First-principles data

We ran r²SCAN on B1 strontium selenide and found that its formation enthalpy is -2.38 eV atom⁻¹. In the lab, it shows a formation enthalpy of -385.8 kJ/mol (298 K).
When Fe1 Ga8 Gd2 (P4/mmm, tetragonal) is calculated with PBE+U, the formation enthalpy is -0.42 eV atom⁻¹.
We ran PW91 on rutile WO2 (P42/mnm) (remark: doubtful: it includes the strain energy of another functional's geometry) and found that its formation enthalpy is -1.93 eV atom⁻¹. Experimentally, WO2 (P21/c) has a formation enthalpy of -563 kJ/mol, or -1.95 eV/atom (298 K).
When Zn4Fe4CO (Pmmm) is calculated with GGA-PBEsol, the formation enthalpy is 0.35 eV atom⁻¹.
When As2 Mg1 Mn1 (R3m, rhombohedral) is calculated with PET-OMat-S (machine-learned potential), the formation enthalpy is -0.03 eV atom⁻¹.
We ran GGA-PBE on Au1 In1 O1 (Cmme, orthorhombic) (remark: doubtful: it includes the strain energy of another functional's geometry) and found that its formation enthalpy is -0.26 eV atom⁻¹.
When Co1 Rh1 (R-3m, rhombohedral) is calculated with GGA-PBE, the formation enthalpy is 0.07 eV atom⁻¹.
When C2 Ge2 Si3 Sn1 (P3m1, trigonal) is calculated with GGA-PBEsol, the formation enthalpy is 0.39 eV atom⁻¹.
We ran MACE-MPA-0 (machine-learned potential) on C3 N1 Ti4 (R-3m, rhombohedral) and found that its formation enthalpy is -1.12 eV atom⁻¹.
We ran PBE+D3(BJ) on Ga8 S1 Se5 Te2 (Pm, monoclinic) and found that its formation enthalpy is -0.49 eV atom⁻¹.
When NbP (niobium phosphide) (P6<sub>3</sub>/mmc, hexagonal) (B4-type starting model) is calculated with GGA-PBE, the formation enthalpy is -0.60 eV atom⁻¹.
We ran GGA-PBEsol on brizziite (sodium antimonate) (remark: doubtful: it includes the strain energy of another functional's geometry) and found that its formation enthalpy is -1.72 eV atom⁻¹.
We ran GGA-PBE on Hf1 O6 Pb2 Ti1 (Pmm2, orthorhombic) and found that its formation enthalpy is -2.46 eV atom⁻¹.
We ran GGA-PBEsol on GeSi2N4 (Pm) (remark: doubtful: it includes the strain energy of another functional's geometry) and found that its formation enthalpy is -0.89 eV atom⁻¹.
We ran MACE-MPA-0 (machine-learned potential) on BN (boron nitride) (P6<sub>3</sub>/mmc, hexagonal) (remark: doubtful: it includes the strain energy of another functional's geometry) and found that its formation enthalpy is -1.34 eV atom⁻¹. Experimentally, BN (P63/mmc) has a formation enthalpy of -254.4 kJ/mol (hexagonal, 298 K).
We ran SevenNet-0+D3(BJ) (machine-learned potential) on SrZrO2I2 (P4mm) and found that its formation enthalpy is -2.58 eV atom⁻¹.